Relaxed structures from a DFT study of Sc on Si's site at the Si core of the Frank partial of vacancy type in SiC (P63mc)

They can include metastable forms and reference structures, such as a clean host or a free molecule. Learned potentials proposed many of the starting structures, and made any amorphous part.

The defect in the dipole's cell (C360ScSi359, charge +1), relaxed in r2SCAN:
720
Lattice="15.9459 -19.0004 0.0069 16.0182 19.0004 0.1043 0 0 12.3107" pbc="T T T"
C 15.933 -9.076 0.033
Si 19.471 -8.439 0.047
C 14.194 -6.489 0.049
C 21.253 -8.992 0.05
Si 24.799 -8.037 0.065
C 19.478 -6.55 0.064
Si 15.979 -5.932 0.062
Si 21.231 -5.874 0.071
C 16.028 -4.06 0.092
C 21.242 -4.009 0.086
C 10.71 -3.706 0.064
Si 17.789 -3.441 0.094
Si 12.548 -3.335 0.094
Si 22.974 -3.343 0.093
C 17.869 -1.565 0.123
C 23.081 -1.473 0.124
Si 16.127 -0.936 0.138
Si 21.304 -0.936 0.119
C 28.161 -0.371 0.114
C 21.236 0.903 0.105
Si 19.508 1.555 0.12
C 8.989 2.865 0.118
C 24.683 3.148 0.108
C 14.292 3.41 0.148
C 19.486 3.423 0.113
Si 10.732 3.746 0.147
Si 21.239 3.996 0.096
Si 16.027 4.058 0.132
C 10.687 5.605 0.112
Si 7.116 5.746 0.067
C 16.009 5.93 0.111
Si 12.455 6.375 0.112
Si 17.767 6.574 0.102
C 7.126 7.656 0.066
C 12.466 8.254 0.094
C 17.768 8.464 0.087
Si 10.658 8.682 0.087
Si 15.991 9.078 0.088
C 10.662 10.567 0.07
C 12.692 -1.51 0.171
Si 10.98 -0.869 0.224
C 16.127 0.93 0.164
Si 14.388 1.551 0.189
C 11.045 0.919 0.283
Si 24.299 1.382 0.308
Si 9.224 1.024 0.393
Si 6.358 0.232 1.227
C 8 -3.316 1.409
Si 4.462 -2.304 1.428
C 4.497 -0.356 1.355
C 16.784 -16.755 1.485
C 18.617 -14.201 1.527
C 13.229 -14.042 1.518
Si 15.031 -13.49 1.525
C 15.038 -11.572 1.55
C 9.727 -11.089 1.532
Si 13.283 -10.825 1.544
C 7.945 -8.381 1.509
Si 11.513 -8.145 1.544
C 6.167 -5.671 1.483
Si 7.971 -5.22 1.467
C 2.635 -2.903 1.459
Si 0.807 0.319 1.45
C 25.356 0.406 1.522
C 6.35 2.286 1.482
Si 2.666 2.877 1.479
Si 20.406 -13.518 1.551
C 20.401 -11.587 1.575
Si 18.606 -10.998 1.564
C 18.597 -9.097 1.581
C 13.263 -8.933 1.56
C 23.926 -8.744 1.603
Si 16.828 -8.459 1.577
Si 22.118 -8.309 1.597
C 16.843 -6.569 1.598
C 22.119 -6.438 1.607
C 11.519 -6.264 1.559
Si 18.608 -5.94 1.606
Si 13.338 -5.832 1.589
Si 23.87 -5.724 1.611
C 18.644 -4.065 1.628
C 13.397 -3.983 1.629
C 23.853 -3.904 1.616
Si 15.179 -3.419 1.636
Si 20.39 -3.409 1.632
Si 9.818 -3.009 1.606
Si 25.508 -2.993 1.607
C 29.136 -2.967 1.608
Si 24.222 -1.14 1.596
C 30.929 -0.313 1.58
Si 27.305 0.49 1.569
Si 22.165 1.545 1.575
C 27.375 2.51 1.6
Si 29.202 3.022 1.6
Si 8.037 3.307 1.631
C 22.076 3.385 1.641
Si 23.853 3.844 1.618
C 8.028 5.219 1.617
C 23.925 5.67 1.634
C 18.641 5.931 1.642
Si 25.747 6.021 1.621
Si 9.775 6.097 1.643
Si 15.122 6.537 1.647
Si 20.413 6.511 1.632
C 9.796 7.982 1.628
Si 7.982 8.374 1.606
C 15.122 8.422 1.63
C 20.418 8.391 1.621
Si 23.992 8.733 1.621
Si 13.328 8.94 1.63
Si 18.655 9.079 1.622
C 13.32 10.841 1.614
C 18.644 10.976 1.61
Si 11.512 11.299 1.606
Si 22.202 11.421 1.607
Si 16.861 11.631 1.61
C 11.499 13.221 1.596
C 16.847 13.552 1.596
Si 13.234 14.074 1.602
Si 18.643 14.174 1.587
Si 14.994 16.745 1.584
C 15.275 -1.554 1.675
C 20.478 -1.542 1.665
Si 13.547 -0.915 1.707
Si 18.722 -0.938 1.666
C 13.569 0.926 1.738
C 18.726 0.93 1.688
Si 16.969 1.564 1.696
C 11.679 3.322 1.697
C 16.899 3.439 1.671
Si 13.408 3.99 1.683
Si 18.64 4.058 1.657
C 13.37 5.841 1.654
C 9.951 -1.178 1.792
Si 11.828 1.507 1.796
C 8.766 -0.068 2.042
C 7.285 -0.559 2.611
Si 7.183 -2.508 2.904
Si 3.574 0.305 2.931
C 14.051 -16.695 3.034
Si 15.884 -16.099 3.032
Si 8.847 -7.843 3.047
C 8.834 -5.946 3.024
Si 5.316 -4.944 3.015
C 5.35 -3.001 2.976
C 1.733 -0.326 2.977
C 3.588 2.238 3.009
Si 5.405 2.909 3.031
C 15.914 -14.174 3.06
Si 17.714 -13.557 3.07
Si 12.381 -13.307 3.061
C 17.716 -11.637 3.097
C 12.373 -11.394 3.079
Si 15.941 -10.971 3.092
Si 21.264 -10.887 3.123
Si 10.634 -10.563 3.072
C 15.935 -9.075 3.11
C 21.252 -8.997 3.13
C 10.6 -8.675 3.078
Si 14.177 -8.367 3.104
Si 19.472 -8.437 3.125
Si 24.801 -8.047 3.147
C 14.195 -6.489 3.126
C 19.482 -6.546 3.143
C 24.805 -6.174 3.148
Si 15.98 -5.931 3.14
Si 21.237 -5.87 3.148
Si 10.661 -5.569 3.096
Si 26.529 -5.276 3.147
C 10.71 -3.706 3.141
C 26.503 -3.337 3.145
Si 28.189 -2.354 3.136
C 23.18 -1.419 3.149
C 28.114 -0.28 3.132
Si 30.006 0.349 3.119
Si 24.823 1.243 3.078
C 24.65 3.041 3.145
Si 26.585 3.317 3.147
C 5.382 4.872 3.083
Si 7.117 5.746 3.144
C 7.127 7.655 3.143
C 10.666 10.563 3.148
C 21.304 10.851 3.147
Si 19.539 11.589 3.146
C 14.156 13.481 3.142
C 19.532 13.507 3.128
Si 15.938 14.181 3.134
C 15.917 16.11 3.122
Si 17.74 16.749 3.103
C 16.03 -4.06 3.169
C 21.258 -3.997 3.161
Si 17.79 -3.439 3.171
Si 12.547 -3.336 3.171
Si 23.001 -3.331 3.151
C 17.869 -1.564 3.198
C 12.689 -1.511 3.247
Si 16.128 -0.936 3.213
Si 21.387 -0.912 3.184
C 16.134 0.929 3.232
C 21.423 0.933 3.221
Si 19.601 1.563 3.215
C 8.988 2.865 3.195
C 14.295 3.41 3.224
C 19.499 3.425 3.199
Si 10.732 3.746 3.224
Si 21.245 3.999 3.194
Si 16.03 4.058 3.207
C 26.581 5.231 3.159
C 10.687 5.605 3.189
C 16.01 5.93 3.187
C 21.275 5.856 3.177
Si 23.067 6.349 3.166
Si 12.456 6.374 3.189
Si 17.767 6.573 3.178
C 23.073 8.216 3.161
C 12.468 8.252 3.172
C 17.769 8.463 3.164
Si 10.66 8.679 3.164
Si 21.318 8.965 3.158
Si 15.991 9.077 3.165
C 15.978 10.977 3.151
Si 14.179 11.545 3.151
Si 10.979 -0.869 3.301
Si 14.392 1.551 3.261
C 11.043 0.919 3.359
Si 9.223 1.025 3.471
Si 6.358 0.232 4.305
C 4.499 -0.356 4.434
Si 7.972 -5.22 4.545
C 8 -3.316 4.487
C 2.637 -2.903 4.537
Si 4.464 -2.304 4.506
Si 0.806 0.321 4.529
C 16.787 -16.754 4.566
C 18.617 -14.2 4.605
C 13.232 -14.04 4.596
Si 15.034 -13.489 4.603
Si 20.406 -13.519 4.629
C 15.039 -11.571 4.626
C 9.727 -11.098 4.607
Si 18.607 -10.998 4.642
Si 13.283 -10.826 4.622
C 13.263 -8.933 4.635
C 7.946 -8.379 4.586
Si 11.514 -8.144 4.621
C 11.519 -6.263 4.636
C 6.167 -5.671 4.56
C 25.358 0.42 4.616
C 6.35 2.287 4.561
Si 2.668 2.877 4.559
C 20.4 -11.588 4.654
C 18.598 -9.097 4.658
C 23.925 -8.749 4.683
Si 16.829 -8.458 4.655
Si 22.118 -8.309 4.674
C 16.845 -6.567 4.676
C 22.12 -6.438 4.684
Si 18.61 -5.938 4.683
Si 13.338 -5.832 4.666
Si 23.869 -5.72 4.686
C 18.649 -4.061 4.703
C 13.397 -3.983 4.706
C 23.851 -3.894 4.689
Si 15.178 -3.419 4.711
Si 20.398 -3.401 4.7
Si 9.818 -3.009 4.684
Si 25.511 -2.992 4.688
C 29.124 -2.945 4.677
C 15.272 -1.554 4.748
C 20.503 -1.531 4.715
Si 24.243 -1.127 4.676
Si 18.736 -0.937 4.729
C 30.913 -0.312 4.659
Si 27.281 0.511 4.662
C 18.734 0.93 4.745
C 27.38 2.515 4.685
Si 29.207 3.026 4.685
Si 8.037 3.308 4.709
C 16.896 3.439 4.746
C 22.085 3.363 4.744
Si 23.864 3.803 4.711
Si 18.636 4.06 4.736
C 8.028 5.219 4.696
C 23.929 5.644 4.689
C 13.371 5.841 4.731
C 18.638 5.933 4.718
Si 25.749 6.006 4.707
Si 9.776 6.096 4.721
Si 15.123 6.536 4.724
Si 20.407 6.519 4.71
C 9.797 7.982 4.706
Si 7.982 8.371 4.685
C 15.124 8.421 4.708
C 20.415 8.397 4.698
Si 23.993 8.736 4.698
Si 13.329 8.937 4.707
Si 18.653 9.081 4.7
C 13.321 10.836 4.692
C 18.643 10.977 4.687
Si 11.514 11.293 4.687
Si 22.202 11.421 4.685
Si 16.861 11.631 4.687
C 11.501 13.212 4.681
C 16.848 13.551 4.674
Si 13.23 14.076 4.677
Si 18.644 14.173 4.665
Si 14.99 16.747 4.66
Si 13.546 -0.915 4.782
C 13.569 0.927 4.809
Si 16.974 1.564 4.758
C 11.679 3.322 4.774
Si 13.408 3.99 4.759
C 9.95 -1.178 4.87
Si 11.828 1.508 4.871
Si 22.2 1.522 4.885
C 8.766 -0.068 5.119
C 7.286 -0.559 5.689
Si 7.184 -2.508 5.982
Si 3.573 0.305 6.008
Si 24.483 1.275 6.046
C 14.045 -16.696 6.116
Si 15.879 -16.1 6.113
C 15.912 -14.174 6.138
Si 17.713 -13.557 6.148
Si 12.382 -13.297 6.141
Si 10.637 -10.563 6.147
Si 8.847 -7.843 6.125
C 8.834 -5.946 6.102
Si 5.316 -4.944 6.093
C 5.35 -3.002 6.054
C 1.73 -0.327 6.054
C 3.588 2.237 6.089
Si 5.405 2.908 6.11
C 17.715 -11.638 6.175
C 12.38 -11.385 6.158
Si 15.941 -10.971 6.17
Si 21.263 -10.887 6.201
C 15.934 -9.075 6.187
C 21.252 -8.997 6.208
C 10.6 -8.674 6.153
Si 14.177 -8.368 6.18
Si 19.472 -8.437 6.203
Si 24.801 -8.046 6.224
C 14.195 -6.489 6.202
C 19.481 -6.547 6.22
C 24.804 -6.174 6.223
Si 15.98 -5.932 6.217
Si 21.235 -5.87 6.223
Si 10.661 -5.569 6.174
Si 26.527 -5.274 6.227
C 16.029 -4.06 6.244
C 21.253 -3.998 6.235
C 10.71 -3.706 6.219
Si 17.789 -3.439 6.243
Si 12.548 -3.335 6.249
Si 22.991 -3.324 6.224
C 26.499 -3.338 6.228
Si 28.179 -2.352 6.215
C 23.156 -1.412 6.216
C 28.086 -0.28 6.195
Si 29.99 0.35 6.205
C 24.7 3.096 6.221
Si 26.552 3.326 6.236
C 5.382 4.872 6.161
C 26.599 5.247 6.236
Si 7.117 5.746 6.223
C 21.268 5.865 6.248
Si 23.065 6.347 6.23
C 7.126 7.655 6.222
C 23.073 8.214 6.232
C 12.468 8.252 6.25
C 17.768 8.464 6.242
Si 10.66 8.679 6.243
Si 21.318 8.964 6.235
Si 15.991 9.077 6.243
C 10.665 10.563 6.228
C 21.304 10.851 6.225
C 15.977 10.977 6.229
Si 14.179 11.545 6.227
Si 19.539 11.589 6.223
C 14.156 13.481 6.214
C 19.532 13.507 6.206
Si 15.937 14.181 6.21
C 15.916 16.11 6.196
Si 17.739 16.748 6.179
C 17.867 -1.563 6.26
C 12.69 -1.51 6.324
Si 16.126 -0.935 6.282
Si 21.35 -0.915 6.269
C 16.13 0.931 6.298
Si 14.389 1.551 6.333
Si 19.524 1.557 6.31
C 8.988 2.865 6.273
C 14.292 3.41 6.3
C 19.481 3.426 6.278
Si 10.732 3.746 6.302
Si 21.227 4.012 6.269
Si 16.028 4.058 6.284
C 10.687 5.605 6.267
C 16.009 5.93 6.264
Si 12.456 6.374 6.267
Si 17.766 6.574 6.256
Si 10.98 -0.869 6.378
C 11.044 0.919 6.435
C 21.258 0.917 6.354
Si 9.223 1.025 6.548
Si 6.358 0.232 7.383
C 4.497 -0.357 7.512
C 16.781 -16.756 7.646
C 6.167 -5.671 7.638
Si 7.972 -5.22 7.623
C 8.001 -3.315 7.565
C 2.635 -2.903 7.614
Si 4.462 -2.305 7.583
Si 0.799 0.319 7.605
C 6.35 2.286 7.639
Si 2.664 2.876 7.638
C 18.616 -14.201 7.683
C 13.227 -14.041 7.675
Si 15.029 -13.492 7.682
Si 20.405 -13.519 7.708
C 15.039 -11.572 7.704
C 20.4 -11.587 7.732
C 9.727 -11.087 7.681
Si 18.606 -10.999 7.72
Si 13.285 -10.822 7.7
C 18.597 -9.098 7.736
C 13.264 -8.93 7.713
Si 16.827 -8.46 7.732
C 7.944 -8.381 7.664
Si 11.513 -8.145 7.699
C 11.519 -6.264 7.713
Si 13.338 -5.832 7.743
C 29.13 -2.966 7.742
C 30.913 -0.314 7.732
C 25.242 0.452 7.692
Si 27.209 0.513 7.73
Si 23.859 3.84 7.75
Si 18.644 14.173 7.742
Si 14.987 16.745 7.734
C 23.925 -8.744 7.762
Si 22.117 -8.308 7.751
C 16.841 -6.57 7.753
C 22.117 -6.438 7.761
Si 18.605 -5.943 7.761
Si 23.867 -5.72 7.758
C 18.638 -4.068 7.779
C 13.397 -3.982 7.783
C 23.846 -3.9 7.758
Si 15.179 -3.418 7.788
Si 20.383 -3.416 7.775
Si 9.819 -3.009 7.761
Si 25.496 -2.978 7.764
C 15.276 -1.553 7.824
C 20.458 -1.555 7.782
Si 24.204 -1.12 7.754
Si 18.705 -0.939 7.803
C 18.67 0.927 7.832
Si 16.938 1.565 7.841
C 27.36 2.515 7.764
Si 29.186 3.02 7.766
Si 8.038 3.307 7.787
C 16.888 3.44 7.826
C 22.068 3.391 7.801
Si 13.406 3.99 7.837
Si 18.629 4.063 7.815
C 8.028 5.219 7.774
C 23.924 5.672 7.757
C 13.37 5.841 7.809
C 18.637 5.935 7.798
Si 25.75 6.021 7.774
Si 9.776 6.097 7.799
Si 15.122 6.537 7.801
Si 20.408 6.517 7.79
C 9.796 7.982 7.784
Si 7.982 8.374 7.764
C 15.122 8.422 7.785
C 20.417 8.395 7.778
Si 23.992 8.732 7.774
Si 13.328 8.94 7.785
Si 18.653 9.08 7.778
C 13.319 10.84 7.769
C 18.643 10.976 7.765
Si 11.512 11.299 7.767
Si 22.203 11.421 7.762
Si 16.86 11.631 7.765
C 11.498 13.22 7.763
C 16.847 13.551 7.751
Si 13.231 14.075 7.75
C 9.952 -1.178 7.948
Si 13.547 -0.914 7.858
C 13.569 0.927 7.885
Si 11.828 1.508 7.947
Si 22.098 1.548 7.913
C 11.678 3.322 7.851
C 8.767 -0.068 8.197
C 7.286 -0.559 8.767
Si 24.265 1.379 9.006
C 5.35 -3.002 9.132
Si 7.184 -2.508 9.059
C 1.726 -0.328 9.13
Si 3.57 0.305 9.086
C 14.021 -16.707 9.195
Si 15.861 -16.107 9.192
C 15.907 -14.179 9.216
Si 17.708 -13.56 9.226
Si 12.376 -13.295 9.218
C 12.381 -11.381 9.235
Si 15.94 -10.972 9.248
Si 10.636 -10.563 9.225
C 10.599 -8.674 9.232
Si 8.847 -7.844 9.203
C 8.834 -5.947 9.179
Si 5.316 -4.944 9.17
C 28.11 -0.365 9.197
C 3.586 2.236 9.166
Si 5.404 2.908 9.187
C 5.382 4.872 9.239
C 17.714 -11.64 9.252
Si 21.263 -10.885 9.28
C 15.933 -9.076 9.265
C 21.253 -8.992 9.287
Si 14.176 -8.367 9.259
Si 19.47 -8.439 9.281
Si 24.798 -8.036 9.304
C 19.477 -6.551 9.298
C 14.194 -6.489 9.28
C 24.801 -6.157 9.304
Si 15.978 -5.932 9.295
Si 21.23 -5.875 9.3
Si 10.661 -5.569 9.252
Si 26.522 -5.256 9.308
C 16.026 -4.061 9.323
C 21.24 -4.012 9.312
C 10.711 -3.706 9.296
Si 17.786 -3.442 9.323
Si 12.549 -3.335 9.327
Si 22.97 -3.34 9.283
C 26.489 -3.308 9.306
Si 28.192 -2.339 9.269
C 17.861 -1.568 9.346
C 23.071 -1.473 9.251
Si 21.294 -0.938 9.317
Si 29.949 0.328 9.273
C 24.676 3.139 9.266
Si 26.527 3.35 9.302
Si 21.235 4 9.344
C 26.588 5.269 9.303
C 10.688 5.605 9.345
Si 7.116 5.746 9.3
C 16.007 5.931 9.343
C 21.271 5.856 9.333
Si 23.069 6.339 9.313
Si 12.455 6.375 9.345
Si 17.764 6.576 9.335
C 7.126 7.656 9.3
C 23.075 8.21 9.313
C 12.467 8.254 9.327
C 17.768 8.465 9.32
Si 10.658 8.682 9.32
Si 21.32 8.964 9.314
Si 15.99 9.078 9.321
C 10.662 10.567 9.305
C 21.305 10.851 9.303
C 15.976 10.979 9.307
Si 14.178 11.549 9.305
Si 19.539 11.589 9.301
C 14.155 13.486 9.293
C 19.532 13.507 9.284
Si 15.936 14.182 9.288
C 15.914 16.109 9.273
Si 17.736 16.748 9.257
C 12.693 -1.509 9.402
Si 16.121 -0.935 9.365
C 16.112 0.93 9.385
C 21.2 0.899 9.386
Si 14.379 1.551 9.415
Si 19.482 1.555 9.376
C 8.989 2.865 9.351
C 14.288 3.411 9.38
C 19.481 3.425 9.355
Si 10.732 3.746 9.38
Si 16.023 4.06 9.363
Si 10.982 -0.869 9.457
C 11.047 0.92 9.514
Si 9.225 1.024 9.626
Si 6.358 0.232 10.46
C 8.001 -3.316 10.642
C 4.497 -0.357 10.589
C 16.779 -16.759 10.72
C 7.944 -8.382 10.742
C 6.167 -5.671 10.716
Si 7.972 -5.22 10.7
C 2.634 -2.903 10.692
Si 4.462 -2.305 10.661
Si 0.793 0.317 10.68
C 6.35 2.286 10.716
Si 2.662 2.875 10.713
C 18.614 -14.202 10.76
C 13.228 -14.039 10.752
Si 15.025 -13.492 10.758
Si 20.404 -13.519 10.785
C 15.039 -11.571 10.782
C 20.399 -11.588 10.809
C 9.725 -11.092 10.762
Si 18.605 -11 10.798
Si 13.285 -10.821 10.776
C 18.596 -9.099 10.814
C 13.264 -8.93 10.791
C 23.925 -8.743 10.838
Si 16.826 -8.46 10.81
Si 22.122 -8.299 10.829
Si 11.513 -8.144 10.777
C 16.84 -6.57 10.831
C 22.127 -6.42 10.84
C 11.519 -6.263 10.791
Si 18.604 -5.943 10.839
Si 13.338 -5.832 10.822
Si 23.879 -5.681 10.84
C 23.859 -3.827 10.843
Si 9.819 -3.009 10.839
Si 25.512 -2.882 10.839
C 29.125 -2.949 10.826
Si 23.926 -1.052 10.838
C 30.903 -0.32 10.806
Sc 26.886 0.388 10.828
C 23.981 0.779 10.833
C 27.297 2.619 10.842
Si 29.144 3.011 10.838
Si 23.875 3.801 10.842
Si 7.981 8.375 10.84
C 13.32 10.841 10.847
C 18.643 10.977 10.843
Si 11.512 11.301 10.841
Si 22.203 11.421 10.84
Si 16.86 11.632 10.842
C 11.5 13.221 10.833
C 16.847 13.552 10.828
Si 13.23 14.084 10.83
Si 18.643 14.173 10.819
Si 14.985 16.745 10.812
C 18.638 -4.068 10.86
C 13.397 -3.982 10.862
Si 15.179 -3.419 10.868
Si 20.384 -3.419 10.858
C 15.276 -1.553 10.908
C 20.465 -1.555 10.876
Si 13.548 -0.915 10.94
Si 18.705 -0.942 10.888
C 18.659 0.924 10.91
Si 22.091 1.466 10.882
Si 16.932 1.564 10.922
Si 8.038 3.307 10.864
C 11.678 3.322 10.93
C 22.097 3.319 10.874
C 16.886 3.44 10.903
Si 13.407 3.991 10.917
Si 18.627 4.063 10.89
C 8.028 5.219 10.851
C 23.924 5.645 10.851
C 13.37 5.842 10.887
C 18.636 5.935 10.875
Si 25.749 6.014 10.854
Si 9.775 6.097 10.876
Si 15.122 6.537 10.88
Si 20.408 6.519 10.865
C 9.796 7.983 10.861
C 15.122 8.423 10.864
C 20.416 8.396 10.855
Si 23.992 8.732 10.853
Si 13.328 8.941 10.863
Si 18.653 9.081 10.856
C 9.952 -1.178 11.026
C 13.569 0.927 10.971
Si 11.828 1.508 11.029
C 8.767 -0.068 11.275
C 7.286 -0.559 11.844
Si 7.184 -2.508 12.137
Si 5.315 -4.944 12.248
C 5.35 -3.001 12.209
C 1.727 -0.327 12.206
Si 3.571 0.305 12.162
C 3.587 2.237 12.242
C 14.028 -16.708 12.262
Si 15.866 -16.106 12.262
C 15.908 -14.177 12.292
Si 17.709 -13.56 12.303
Si 12.379 -13.294 12.291
C 17.714 -11.639 12.331
C 12.381 -11.381 12.312
Si 15.94 -10.972 12.325
Si 10.636 -10.564 12.303
C 10.599 -8.675 12.31
Si 14.176 -8.368 12.337
Si 8.847 -7.844 12.28
C 8.834 -5.947 12.257
Si 10.661 -5.569 12.33
Si 5.404 2.908 12.264
C 5.382 4.872 12.316
Si 17.737 16.748 12.334
Si 21.264 -10.885 12.355
C 24.802 -6.158 12.375
Si 26.524 -5.258 12.372
C 26.496 -3.306 12.369
Si 28.207 -2.345 12.386
Si 29.977 0.325 12.353
Si 26.537 3.356 12.378
C 26.59 5.271 12.405
C 21.273 5.852 12.398
Si 23.069 6.339 12.391
C 23.075 8.209 12.392
Si 21.32 8.963 12.391
C 21.305 10.85 12.381
C 15.977 10.979 12.384
Si 14.178 11.549 12.382
Si 19.539 11.589 12.379
C 14.155 13.486 12.371
C 19.532 13.507 12.362
Si 15.937 14.183 12.366
C 15.915 16.11 12.352
